Within hybrid DFT (HSE06), a substitutional aluminum impurity at the hafnium site paired with a vacant oxygen site (AlHf–VO) in ferroelectric orthorhombic hafnia is found to have a net spin magnetic moment m_s at defect charge +2 of 1 μ_B, a net spin magnetic moment m_s at defect charge +1 of 0 μ_B, a net spin magnetic moment m_s at defect charge 0 of 1 μ_B, a net spin magnetic moment m_s at defect charge -1 of 0 μ_B and a net spin magnetic moment m_s at defect charge -3 of 0 μ_B.